Computed values

Within ωB97M-V/C-PCM//B3LYP-D4, the breaking of the Ge-Si bond in a cluster model of SiGe, GeHF2-SiH3, on reaction with F⁻ in the aqueous phase (3 extra explicit H2O, [etchant] = 1 M, associative alternative to the lowest pathway found) (remark: this method missed its lab check; rough, as a constrained structure stands in for a saddle; ωB97M-V's barriers for Ge and SiGe are far above those from measured etch rates) is found to have a Gibbs energy barrier at 25 °C (largest rise from the reactants or any minimum reached first) of 142.5 kJ/mol. a vacuum-separated ZrO2 (011) slab containing 8 cation layers and constructed from the monoclinic structure (space group P21/c) (biaxial strain ε = +3%, bare surfaces) was studied in HSE06 on r2SCAN+rVV10 geometries (remark: this method missed its lab check; the k-mesh can miss a band edge), where its ionisation energy (from the bulk band edge, mean of both faces) equals 6.85 eV. the reaction Rh(cod)(Cp)* → Rh(cyclo[CH2CH2CHCHCH2CHCHCH])(Cp)* + H* on Rh(111) precovered with 10.2 H per nm² (1.57 nm² cell, cod: 1,5-cyclooctadiene) was studied in r2SCAN+rVV10//rev-vdW-DF2 (remark: the same calculation in rev-vdW-DF2 missed its lab check on clean surfaces' barriers; the slab's lower magnetic state isn't used), where its activation barrier from the adsorbed reactant equals 0.88 eV and its energy of the transition state less that on the clean surface, both relative to the gas equals 0.15 eV. CaZnSi in No. 194 (r2SCAN-relaxed structure) was studied in r2SCAN + Boltzmann transport with a constant mean free path (remark: this method missed its lab check; the mean Hall coefficient's sign depends on the scattering that is assumed), where its ordinary weak-field Hall coefficient at 295 K (negative if electron-like) (field along a) equals -64.8 ×10⁻¹⁰ m³/C, its ordinary weak-field Hall coefficient at 295 K (negative if electron-like) (field along c) equals 42.2 ×10⁻¹⁰ m³/C and its ordinary weak-field Hall coefficient at 295 K (negative if electron-like) (averaged over directions) equals -29.1 ×10⁻¹⁰ m³/C.